{"compound": "SrCuScSe2S", "space_group": "Cmcm", "system": "calculated at 600 K", "method": "r2SCAN", "frequency below which heat is carried in 100 nm grains (50%) [cm-1]": 61, "frequency below which heat is carried in 100 nm grains (90%) [cm-1]": 171}
{"compound": "YMn3(BO3)4", "space_group": "R3", "system": "calculated at 300 K", "method": "r2SCAN+U", "frequency below which heat is carried in 100 nm grains (50%) [cm-1]": 84, "frequency below which heat is carried in 100 nm grains (90%) [cm-1]": 258}
{"compound": "LaSc3S6", "space_group": "P21/m", "system": "calculated at 300 K", "method": "r2SCAN", "frequency below which heat is carried in 100 nm grains (50%) [cm-1]": 78, "frequency below which heat is carried in 100 nm grains (90%) [cm-1]": 189}
{"compound": "Sr3Ga3Ge2NbO14", "space_group": "P321", "system": "calculated at 300 K", "method": "r2SCAN", "frequency below which heat is carried in 100 nm grains (50%) [cm-1]": 62, "frequency below which heat is carried in 100 nm grains (90%) [cm-1]": 266}
{"compound": "Li3GdP2", "space_group": "P-3m1", "system": "calculated at 300 K", "method": "r2SCAN", "frequency below which heat is carried in 100 nm grains (50%) [cm-1]": 72, "frequency below which heat is carried in 100 nm grains (90%) [cm-1]": 230}
{"compound": "triclinic BiNiO3", "system": "calculated at 300 K", "method": "r2SCAN+U", "frequency below which heat is carried in 100 nm grains (50%) [cm-1]": 53, "frequency below which heat is carried in 100 nm grains (90%) [cm-1]": 224}
{"compound": "ZnMnFe4O8", "space_group": "F-43m", "system": "at 300 K", "method": "r2SCAN+U", "frequency below which heat is carried in 100 nm grains (50%) [cm-1]": 94, "frequency below which heat is carried in 100 nm grains (90%) [cm-1]": 241}
{"compound": "Mn5O9F", "space_group": "P1", "system": "calculated at 600 K", "method": "r2SCAN+U+rVV10", "frequency below which heat is carried in 100 nm grains (50%) [cm-1]": 124, "frequency below which heat is carried in 100 nm grains (90%) [cm-1]": 262}
{"compound": "YAl2N3", "space_group": "Cmc21", "system": "at 600 K", "method": "r2SCAN", "frequency below which heat is carried in 100 nm grains (50%) [cm-1]": 111, "frequency below which heat is carried in 100 nm grains (90%) [cm-1]": 477}
{"compound": "NaSi2N3", "space_group": "Cmc21", "system": "calculated at 300 K", "method": "r2SCAN", "frequency below which heat is carried in 100 nm grains (50%) [cm-1]": 166, "frequency below which heat is carried in 100 nm grains (90%) [cm-1]": 447}
{"compound": "ScInO3", "space_group": "R-3", "system": "calculated at 300 K", "method": "r2SCAN", "frequency below which heat is carried in 100 nm grains (50%) [cm-1]": 92, "frequency below which heat is carried in 100 nm grains (90%) [cm-1]": 262}
{"compound": "lead-tin yellow type I (Pb2SnO4)", "space_group": "P42/mbc", "system": "calculated at 300 K", "method": "r2SCAN", "frequency below which heat is carried in 100 nm grains (50%) [cm-1]": 43, "frequency below which heat is carried in 100 nm grains (90%) [cm-1]": 277}
{"compound": "Y2FeAlO6", "space_group": "P21/c", "system": "calculated at 600 K", "method": "r2SCAN+U", "frequency below which heat is carried in 100 nm grains (50%) [cm-1]": 90, "frequency below which heat is carried in 100 nm grains (90%) [cm-1]": 312}
{"compound": "YCuO3", "space_group": "Pnma", "system": "calculated at 300 K", "method": "r2SCAN", "frequency below which heat is carried in 100 nm grains (50%) [cm-1]": 104, "frequency below which heat is carried in 100 nm grains (90%) [cm-1]": 273}
{"compound": "La15GdO24", "space_group": "C2", "system": "calculated at 600 K", "method": "r2SCAN", "frequency below which heat is carried in 100 nm grains (50%) [cm-1]": 51, "frequency below which heat is carried in 100 nm grains (90%) [cm-1]": 118}
{"compound": "Ba4Fe2S4I5", "space_group": "I4/m", "system": "calculated at 300 K", "method": "r2SCAN+rVV10", "frequency below which heat is carried in 100 nm grains (50%) [cm-1]": 44, "frequency below which heat is carried in 100 nm grains (90%) [cm-1]": 172}
{"compound": "Rb2Ni2TeO6", "space_group": "C2/m", "system": "calculated at 600 K", "method": "r2SCAN+U", "frequency below which heat is carried in 100 nm grains (50%) [cm-1]": 94, "frequency below which heat is carried in 100 nm grains (90%) [cm-1]": 246}
{"compound": "Y6PtO12", "space_group": "R-3", "system": "calculated at 600 K", "method": "r2SCAN", "frequency below which heat is carried in 100 nm grains (50%) [cm-1]": 68, "frequency below which heat is carried in 100 nm grains (90%) [cm-1]": 300}
{"compound": "BaAl2S4", "space_group": "P4/nbm", "system": "calculated at 600 K", "method": "r2SCAN+rVV10", "frequency below which heat is carried in 100 nm grains (50%) [cm-1]": 132, "frequency below which heat is carried in 100 nm grains (90%) [cm-1]": 272}
{"compound": "Li2BaMnV2O8", "space_group": "P-3", "system": "calculated at 600 K", "method": "r2SCAN+U", "frequency below which heat is carried in 100 nm grains (50%) [cm-1]": 64, "frequency below which heat is carried in 100 nm grains (90%) [cm-1]": 354}
{"compound": "Hf2MoO6", "space_group": "P-1", "system": "calculated at 300 K", "method": "r2SCAN+U", "frequency below which heat is carried in 100 nm grains (50%) [cm-1]": 113, "frequency below which heat is carried in 100 nm grains (90%) [cm-1]": 290}
{"compound": "calcite-type InBO3", "space_group": "R-3c", "system": "calculated at 300 K", "method": "r2SCAN", "frequency below which heat is carried in 100 nm grains (50%) [cm-1]": 111, "frequency below which heat is carried in 100 nm grains (90%) [cm-1]": 208}
{"compound": "CoGaAlO4", "space_group": "P41", "system": "calculated at 600 K", "method": "r2SCAN+U", "frequency below which heat is carried in 100 nm grains (50%) [cm-1]": 95, "frequency below which heat is carried in 100 nm grains (90%) [cm-1]": 182}
{"compound": "Zn3SeS2", "space_group": "Cc", "system": "at 300 K", "method": "r2SCAN", "frequency below which heat is carried in 100 nm grains (50%) [cm-1]": 60, "frequency below which heat is carried in 100 nm grains (90%) [cm-1]": 131}